HSE06 ΔSCF on r2SCAN geometries gives an O atom (neighbours Ga at 1.91 Å (which has 5 O), Zn at 2.01 Å (4 O), In at 2.17 Å (5 O), In at 2.21 Å (5 O); 2.6 Å from the defect) at an O vacancy (charge +2; the missing O was bonded to 2 In, 1 Ga and 1 Zn; nearest metals In at 2.3 Å, Zn at 2.4 Å, In at 2.5 Å, Ga at 2.8 Å and Zn at 3.3 Å) in InGaZnO$_{4}$ with an amorphous structure (remark: not checked against measurements; a learned potential made the glass; without the cell's charged background, about 0.2 eV higher per unit of positive charge) a XPS chemical shift ΔE$_{b}$ of the O 1s level relative to its mean in the defect-free film of 1.16 eV.